r²SCAN+rVV10 predicts that Cu2ZnGe5P8 (space group P-4) (temperature: 300) has a phonon thermal conductivity along the c axis at 300 K from r2SCAN Boltzmann transport calculations of 38.15 W m⁻¹ K⁻¹ and a gain in phonon thermal conductivity at 300 K on removing isotope scattering (r2SCAN with a dispersion correction) of 10.2 %.